Calculated properties

1. FeCoPt6Cu8 in P-1: HSE (remark: doubtful: it includes the strain energy of another functional's geometry) mixing energy relative to CoPt₃Cu₄ and FePt₃Cu₄ in the C2/m structure -5.017 meV atom⁻¹